Q: What does HISS give for an oxygen interstitial defect paired with an oxygen interstitial defect in beta-N4Si3 (spin magnetic moments of 1 and 0 μB in charge states -1 and -2, respectively) (remark: such barriers missed their lab check, and real ones can be far lower)?
A: The classical electron-capture energy barrier from the crossing of the configuration-coordinate curves, initial charge -1 is 1.13 eV, the Marcus activation energy for electron capture by the defect in charge state -1 is 0.56 eV and the non-radiative hole-capture barrier by Marcus theory, starting from charge state -2 is 0.30 eV.